Calculated properties

crystal	symmetry	case	functional	remark	result
Os	P63/mmc	-	PBEsol	-	lowest optical phonon at the zone centre (negative if imaginary) 168.6 cm⁻¹
rutile-type zirconium dioxide	-	-	PBE	-	lowest optical phonon at the zone centre (negative if imaginary) 116.2 cm⁻¹
ordered HgSe0.5Te0.5	No. 160	-	PBEsol	-	lowest optical phonon at the zone centre (negative if imaginary) 20.10 cm⁻¹
hcp Re	P63/mmc	+1.5% biaxial strain in the (0001) plane, other dimensions held	EAM (force field)	-	lowest optical phonon at the zone centre (negative if imaginary) 129.7 cm⁻¹
Nb2CN	No. 164	(0001) plane strained biaxially by +2%	PBEsol	-	lowest optical phonon at the zone centre (negative if imaginary) 164.7 cm⁻¹
ordered Mg0.25Zn0.75Se	No. 166	-	PBE	-	lowest optical phonon at the zone centre (negative if imaginary) -82.18 cm⁻¹
ordered Ga0.5Al0.5N	No. 156	using the InAlN2 cell parameters	PBEsol	-	lowest optical phonon at the zone centre (negative if imaginary) 180.7 cm⁻¹
ordered Ge0.25Si0.75O2	No. 65	(010) plane strained biaxially by -1.5%	PBE	-	lowest optical phonon at the zone centre (negative if imaginary) 190.7 cm⁻¹
B5N2P3	No. 44	-	PBE	-	lowest optical phonon at the zone centre (negative if imaginary) 247.3 cm⁻¹
RuCu2Al	No. 225	using the ZrCu2Al cell parameters	PBEsol	-	lowest optical phonon at the zone centre (negative if imaginary) 114.5 cm⁻¹
ScAgBr4	P2/m	-	LDA	-	lowest optical phonon at the zone centre (negative if imaginary) 37.40 cm⁻¹
Hg2ZnSTe2	No. 44	-	PBEsol	-	lowest optical phonon at the zone centre (negative if imaginary) 14.50 cm⁻¹
SnMoS4	No. 187	+3% strain applied along the [0001] axis	PET-OMat-S+D3(BJ) (machine-learned potential)	-	lowest optical phonon at the zone centre (negative if imaginary) 24.38 cm⁻¹
Mg2ZnO3	P-6m2	-1.2% uniaxial strain along [1-100]	PBE	-	lowest optical phonon at the zone centre (negative if imaginary) 101.9 cm⁻¹; mean electronic relative permittivity 3.544; long-wavelength refractive index (mean over directions) 1.883
molybdenum diselenide (MoSe2)	-	2D form, in-plane strain: +1%, biaxial	PBEsol	-	lowest optical phonon at the zone centre (negative if imaginary) 166.6 cm⁻¹
w-boron nitride	No. 186	biaxially strained by -3% in the (10-10) plane, cell otherwise fixed	PBEsol	-	lowest optical phonon at the zone centre (negative if imaginary) 468.7 cm⁻¹
MoTi2NbN4	No. 10	-	PET-MAD-S 1.6 (machine-learned potential)	-	lowest optical phonon at the zone centre (negative if imaginary) -287.8 cm⁻¹
ordered Ge1.5Si1.5N4	No. 166	-	PET-OMAD-S (machine-learned potential)	-	lowest optical phonon at the zone centre (negative if imaginary) 220.7 cm⁻¹
BiSbSTe2	-	sheet, +4.5% biaxial strain in its plane	MACE-MPA-0+D3(BJ) (machine-learned potential)	-	lowest optical phonon at the zone centre (negative if imaginary) 35.41 cm⁻¹
α-lithium aluminum oxide	-	uniaxial strain ∥ [0001]: +1%, transverse dimensions constant	PET-OMat-S (machine-learned potential)	doubtful: a control may not isolate what it is meant to, or may not be quite as described	lowest optical phonon at the zone centre (negative if imaginary) 215.4 cm⁻¹
hafnium(IV) iodide (HfI4)	No. 13	-	PBE+D3(BJ)	-	lowest optical phonon at the zone centre (negative if imaginary) 25.90 cm⁻¹
PbGeSb2TeSe4	No. 8	-	PET-OMat-S (machine-learned potential)	-	lowest optical phonon at the zone centre (negative if imaginary) -83.86 cm⁻¹
cadmium(II) chloride (CdCl2)	No. 166	-	PET-OMat-S+D3(BJ) (machine-learned potential)	-	lowest optical phonon at the zone centre (negative if imaginary) 123.6 cm⁻¹
PF5	I4/m	-	PBE+D3(BJ)	-	lowest optical phonon at the zone centre (negative if imaginary) -410.1 cm⁻¹; mean electronic relative permittivity 1.909; long-wavelength refractive index (mean over directions) 1.381; birefringence (extraordinary less ordinary index) 0.089